{"compound": "Ti-doped polar orthorhombic HfO2 (Pca2₁) with Ti on 12.5% of cation sites", "system": "Hf28Ti4O64 SQS (one configuration), (001) film strained biaxially by 0%, collective polarization reversal, anions crossing the cation planes, Pbcm-mediated", "method": "LDA", "remark": "the same calculation in r2SCAN+rVV10 missed its lab check; real films switch at far lower fields", "intrinsic switching field from the maximum slope of the energy path, forward [MV/cm]": 16.8, "Ec (intrinsic, max. path slope, backward) [MV/cm]": 16.8}
{"compound": "polar orthorhombic ZrO2 doped with 3.12% Mg (cation-site basis) with both compensating (1.56%) and uncompensated (3.12%) vacancies on the O sites", "system": "unstressed, a single quasi-random Zr31MgO61 supercell, uniform P reversal in which polar and spacer layers trade places", "method": "LDA", "remark": "the same calculation in r2SCAN+rVV10 missed its lab check; real films switch at far lower fields", "intrinsic switching field from the maximum slope of the energy path, forward [MV/cm]": 8.0, "Ec (intrinsic, max. path slope, backward) [MV/cm]": 5.8}
{"compound": "polar orthorhombic (Pca21) ZrO2 with La on 6.25% of the cation sites and F on 3.12% of the anion sites", "system": "stress-free, one quasi-random Zr30La2O62F2 cell, uniform polarization reversal with the polar and spacer layers swapping roles", "method": "GGA-PBEsol", "remark": "the same calculation in r2SCAN+rVV10 missed its lab check; real films switch at far lower fields", "intrinsic switching field from the maximum slope of the energy path, forward [MV/cm]": 8.7, "Ec (intrinsic, max. path slope, backward) [MV/cm]": 4.3}
{"compound": "HfO2 (polar orthorhombic Pca2₁) doped with Gd on 6.25% of the cation sublattice and charge-balanced by vacancies on 1.56% of O sites", "system": "Hf30Gd2O63 SQS (one configuration), (111) film strained biaxially by +3%, collective polarization reversal, anions crossing the cation planes, Pbcm-mediated", "method": "LDA", "remark": "the same calculation in r2SCAN+rVV10 missed its lab check; real films switch at far lower fields", "intrinsic switching field from the maximum slope of the energy path, forward [MV/cm]": 22.2, "Ec (intrinsic, max. path slope, backward) [MV/cm]": 20.7}
{"compound": "HfO2 (polar orthorhombic Pca2₁) doped with Be on 3.12% of the cation sublattice and charge-balanced by vacancies on 1.56% of O sites", "system": "Hf31BeO63 SQS (one configuration), (111) film strained biaxially by -2%, collective polarization reversal, anions crossing the cation planes, Pbcm-mediated", "method": "r2SCAN+rVV10", "remark": "this method missed its lab check; real films switch at far lower fields", "intrinsic switching field from the maximum slope of the energy path, forward [MV/cm]": 23.0, "Ec (intrinsic, max. path slope, backward) [MV/cm]": 17.1}
{"compound": "wurtzite GaN with Li on 4.17% of the cation sites and Ta on 4.17% of the cation sites", "system": "stress-free, one quasi-random Ga44Li2Ta2N48 cell, uniform polarization reversal through the layered hexagonal structure", "method": "r2SCAN+rVV10", "remark": "this method missed its lab check; real films switch at far lower fields", "intrinsic switching field from the maximum slope of the energy path, forward [MV/cm]": 33.6, "Ec (intrinsic, max. path slope, backward) [MV/cm]": 31.5}
{"compound": "polar orthorhombic (Pca21) Hf0.75Zr0.25O2 with Ga on 6.25% of the cation sites and compensating vacancies on 1.56% of the O sites", "system": "stress-free, one quasi-random Hf23Zr7Ga2O63 cell, uniform polarization reversal with the polar and spacer layers swapping roles", "method": "r2SCAN+rVV10", "remark": "this method missed its lab check; another path to the same state is lower; real films switch at far lower fields", "intrinsic switching field from the maximum slope of the energy path, forward [MV/cm]": 15.1, "Ec (intrinsic, max. path slope, backward) [MV/cm]": 11.1}
{"compound": "HfO2 (polar orthorhombic Pca2₁) doped with Er on 6.25% of the cation sublattice and charge-balanced by vacancies on 1.56% of O sites", "system": "uniform switching through the tetragonal structure, (001) film, ε_biax = 0%, one quasirandom Hf30Er2O63 cell", "method": "r²SCAN", "remark": "the same calculation in r2SCAN+rVV10 missed its lab check; the tetragonal structure is no minimum here, so the path may pass by others; real films switch at far lower fields", "intrinsic switching field from the maximum slope of the energy path, forward [MV/cm]": 14.6, "Ec (intrinsic, max. path slope, backward) [MV/cm]": 12.9}
{"compound": "Sn-doped polar orthorhombic HfO2 (Pca2₁) with Sn on 6.25% of cation sites", "system": "uniform switching through the tetragonal structure, (111) film, ε_biax = +2%, one quasirandom Hf30Sn2O64 cell", "method": "GGA-PBEsol", "remark": "the same calculation in r2SCAN+rVV10 missed its lab check; the tetragonal structure is distorted; real films switch at far lower fields", "intrinsic switching field from the maximum slope of the energy path, forward [MV/cm]": 12.6, "Ec (intrinsic, max. path slope, backward) [MV/cm]": 17.6}
{"compound": "polar orthorhombic (Pca21) ZrO2 with Sc on 12.5% of the cation sites and compensating vacancies on 3.12% of the O sites", "system": "(111) film at 0% biaxial strain, one quasi-random Zr28Sc4O62 cell, uniform polarization reversal with oxygen crossing the cation planes, through Pbcm", "method": "r2SCAN+rVV10", "remark": "this method missed its lab check; the polar phase is strongly distorted; real films switch at far lower fields", "intrinsic switching field from the maximum slope of the energy path, forward [MV/cm]": 18.4, "Ec (intrinsic, max. path slope, backward) [MV/cm]": 16.9}
{"compound": "ZrO2 (polar orthorhombic Pca2₁) doped with La on 6.25% of the cation sublattice and charge-balanced by vacancies on 1.56% of O sites", "system": "Zr30La2O63 SQS (one configuration), (001) film strained biaxially by -3%, collective polarization reversal, anions crossing the cation planes, Pbcm-mediated", "method": "r²SCAN", "remark": "the same calculation in r2SCAN+rVV10 missed its lab check; real films switch at far lower fields", "intrinsic switching field from the maximum slope of the energy path, forward [MV/cm]": 18.5, "Ec (intrinsic, max. path slope, backward) [MV/cm]": 19.2}
{"compound": "polar Pca2₁ phase of HfO2 with 6.25 cat.% Si and 6.25 cat.% Ti", "system": "stress-free, one Hf28Si2Ti2O64 SQS, homogeneous ferroelectric reversal, oxygen shifting across the cation planes via the Pbcm phase", "method": "LDA", "remark": "the same calculation in r2SCAN+rVV10 missed its lab check; the polar phase is strongly distorted; real films switch at far lower fields", "intrinsic switching field from the maximum slope of the energy path, forward [MV/cm]": 25.4, "Ec (intrinsic, max. path slope, backward) [MV/cm]": 22.6}
{"compound": "polar Pca2₁ phase of HfO2 with 6.25 cat.% Al and 3.12 cat.% Mo", "system": "unstressed, a single quasi-random Hf29Al2MoO64 supercell, uniform P reversal in which polar and spacer layers trade places", "method": "r2SCAN+rVV10", "remark": "this method missed its lab check; real films switch at far lower fields", "intrinsic switching field from the maximum slope of the energy path, forward [MV/cm]": 10.0, "Ec (intrinsic, max. path slope, backward) [MV/cm]": 10.0}
{"compound": "polar Pca2₁ phase of HfO2 with 3.12 cat.% La and 3.12 cat.% V", "system": "zero stress, single Hf30LaVO64 SQS, homogeneous polarization switching via the tetragonal phase", "method": "LDA", "remark": "the same calculation in r2SCAN+rVV10 missed its lab check; the tetragonal structure is distorted; real films switch at far lower fields", "intrinsic switching field from the maximum slope of the energy path, forward [MV/cm]": 18.1, "Ec (intrinsic, max. path slope, backward) [MV/cm]": 14.6}
{"compound": "ZrO2 in space group Pca2₁ (No. 29)", "system": "(101) film, biaxial strain ε = +1%, uniform switching, spacer layer becoming polar and polar layer becoming spacer", "method": "r2SCAN+rVV10", "remark": "this method missed its lab check; another path to the same state is lower; real films switch at far lower fields", "intrinsic switching field from the maximum slope of the energy path, forward [MV/cm]": 14.6, "Ec (intrinsic, max. path slope, backward) [MV/cm]": 14.6}
{"compound": "wurtzite-structure ZnS with 33.3% of its cation sites occupied by Mg", "system": "0 GPa, one Zn32Mg16S48 quasirandom supercell, spatially uniform +P to −P switching through P6_3/mmc", "method": "r²SCAN", "remark": "the same calculation in r2SCAN+rVV10 missed its lab check; real films switch at far lower fields", "intrinsic switching field from the maximum slope of the energy path, forward [MV/cm]": 31.5, "Ec (intrinsic, max. path slope, backward) [MV/cm]": 31.5}